According to r2SCAN+rVV10, CaTlCsSi4O10 [#2] has a ρ_calc of 4.00 g/cm^3, a formation energy ΔEcp relative to the most competing phases of 8 meV/atom and a cohesive energy of the solid of 5.99 eV atom⁻¹.
According to the study of a defect (r2SCAN, against HSE06's band edges), a Mg_Sc center in ScLaS3 [#62] has a defect formation energy at mid-gap under the most favorable growth conditions of -0.08 eV.
According to r2SCAN meta-GGA, Hf2GeC MAX phase(0001) has a surface energy σ of 2.48 J/m2.
According to r2SCANh, InMg11Se4S8 [#1] has a magnetization M of 0.00 μB per atom.
At the r2SCAN+rVV10 level, Ba7Ga6C36 [P-62m] shows a bulk modulus B0 of 102 GPa.
According to r2SCAN meta-GGA, Y2C3N6 [#167] has a shear modulus of 22 GPa and a Young's modulus of 61 GPa.
At the r2SCAN meta-GGA level, a neutral v_N center in Zr31CrO15N33 [#1] (μ_N at the N-rich limit) shows a ΔEf of 0.63 eV.
According to r2SCAN meta-GGA, SrNaBO3 [#14] has a bulk modulus B0 of 80 GPa.
At the r2SCAN, with the LDA for the positron level, Al17CuBa7Se32 [#1] shows a positron lifetime in the defect-free lattice of 290 ps.
According to HSE06+D3, CaIn(OH)S2 [R-3m] has a volume per atom of 17.1 A^3/atom.
At the r2SCAN+rVV10 level, GdI3 [R-3] shows a magnetization M of 0.00 μB per atom.
At the r2SCAN meta-GGA level, Mg3Sb2O8 [#122] shows a volume per atom of 12.3 A^3/atom.
According to r2SCAN meta-GGA, HfNb3In10 [Amm2] has a magnetization M of 0.00 μB per atom.
At the r2SCAN meta-GGA level, AcTaO4 [C2/c] shows a volume per atom of 14.8 A^3/atom.
According to HSE06 hybrid DFT, PdCd7Hg8O16 [#14] (treated as non-magnetic) has a calculated min. direct gap of 1.56 eV and a ρ_calc of 8.64 g/cm^3.
At the r2SCAN meta-GGA level, Ga5In3Zn8O20 [#160] shows a self-trapped hole (STH) level above Ev of 0.90 eV and a hole self-trapping energy of 0.36 eV.
At the r2SCAN+rVV10 level, Ag2BaGeS4 [#40] shows a ρ_calc of 4.77 g/cm^3, a formation energy ΔEcp relative to the most competing phases of 26 meV/atom and a cohesive energy of the solid of 4.03 eV atom⁻¹. When Ag2BaGeS4 (tetragonal, I-42m) is measured, the density is 4.93 g/cm³ (calculated from X-ray cell).
According to r2SCAN+rVV10, HfCuKTe2S [#63] has a ρ_calc of 6.18 g/cm^3, a formation energy ΔEcp relative to the most competing phases of 28 meV/atom and a cohesive energy of the solid of 4.37 eV atom⁻¹.
According to r2SCAN meta-GGA, Rh4NbTe [#139] has a ΔEf of -0.56 eV atom⁻¹.
According to r2SCAN meta-GGA, Ce3La6N10 [#8] has a shear modulus of 29 GPa and a Young's modulus of 80 GPa.
At the r2SCAN meta-GGA level, NaCa2Zn2Ga9 [Immm] shows a ΔEf of -0.31 eV atom⁻¹.
According to r2SCAN meta-GGA, Co2FeN3 [Imm2] has a shear modulus of 73 GPa and a Young's modulus of 193 GPa.
At the r2SCAN meta-GGA level, CaBe2Ge2-type Co2ThP2 shows a ΔEf of -1.04 eV atom⁻¹.
According to r2SCAN meta-GGA, CsCa3O [P4mm] has a ρ_calc of 1.99 g/cm^3, a formation energy ΔEcp relative to the most competing phases of 95 meV/atom, a cohesive energy of the solid of 3.15 eV atom⁻¹ and a N(EF) of 0.66 per eV per atom.